1. aqueous [Ba(C₄H₄O₆)(H₂O)₇] complex, bicapped square antiprismatic, singlet, ligand bound by 2 alcohol OH and 1 carboxyl O, protonated at coordinated alcohol O ×2; ligand, in any protonation state: L-tartrate: B3LYP-D4/C-PCM with 12 explicit outer waters mean bond length from Ba to the ligand's alcohol OH 2.853 Å, mean bond length from Ba to the ligand's carboxyl O 2.978 Å, mean bond length from Ba to water 2.958 Å, number of hydrogen bonds donated to the outer waters 13, number of hydrogen bonds accepted from the outer waters 11
2. CH₃N(C)CHCH(O)N(CH)CH₃* dissociation to CH₃N(C)CH(O)CHN(C)CH₃* + H* at the (0001) surface of cobalt: rev-vdW-DF2 (remark: not checked against measurements) reaction energy (each species adsorbed separately) -0.62 eV
3. amorphous Al₂O₃ surface with F at an areal density of 7.2 atoms/nm², surface Al atom (bonded to F and 3 O; 1.6 Å below the adsorbate-free surface's top heavy atom) beside intact adsorbed AlMe2Cl, adsorbed at an areal density of 0.90/nm²: PBEsol ΔSCF on r²SCAN+rVV10 geometries (remark: its lab check passed, but had no case like this; one small patch, and a learned potential made the glass; the surface is metastable, as it has a lower form; a bond of the surface opens) core-level Al 2p3/2 binding-energy shift (relative to the substrate's own line) -0.13 eV
4. hydroxylated monoclinic ZrO₂(1̄11) with a bridging OH coverage of 4.5 per nm², in which 4.5 OH per nm² have been replaced by F, reaction OH(surface) + HF(g) → F(surface) + H2O(g), simulation cell with a 1.33 nm² cross-section parallel to the surface: RPBE//r²SCAN+rVV10 (remark: not checked against measurements) mean reaction energy (from zero up to this coverage) -0.55 eV, mean reaction energy (from 3.0 per nm² up to this coverage) -0.49 eV
5. a-SiO₂ (1 OH per 6 Si, Si₃₆O₇₅H₆ supercell), reaction Si-OH + H2 → Si-H + H2O of one molecule with one Si-OH bond, scissile bond 1.62 Å, one site picked for a low-lying TS, Si reaction center bound to 4 O, departing O bound to 1 H and 1 Si at 114° from the scissile bond: r²SCAN on r²SCAN+rVV10 geometries (remark: not checked against measurements; the glass is a bond-switching model) energy of the molecule beside the bond before it reacts (relative to the free gas and the empty glass) -0.04 eV
6. α-cristobalite SiO2(101) with 4.9 single silanols per nm², band of the bend of OH bonded to Si (mixed with the Si-O stretch of OH bonded to Si; the lower in wavenumber of 2 such; one mode per cell) at the reacting site after the step Hf-O-H* + SiCl4 → Hf-O-SiCl3* + HCl (earlier: HfCl4 binds at O-H and loses Cl as HCl, then H2O replaces the grafted group's Cl with OH, releasing HCl (three times)), 1.6 nm² cell: rev-vdW-DF2 (remark: not checked against measurements; the product may have lower forms) infrared intensity (per cell, field normal to the surface) 38 km/mol
7. gaseous CHFI⁺, singlet, cation of: fluoroiodomethyl radical: ωB97X-D3(BJ) Hirshfeld charge on the C atom 0.23 e, Hirshfeld charge on the H atom 0.14 e, Hirshfeld charge on the F atom 0.09 e, Hirshfeld charge on the I atom 0.53 e
8. gas-phase reaction CoCp(CO) + Si(OH)2(OSiH3)2 → CoH(OSi(OH)(OSiH3)2)Cp(CO), second reactant: a molecular model of a geminal silanol; surface modeled: silica: r²SCAN-D4//ωB97X-D3(BJ) (remark: not checked against measurements) activation enthalpy at 298 K (from separated reactants, triplet path) 82.4 kJ/mol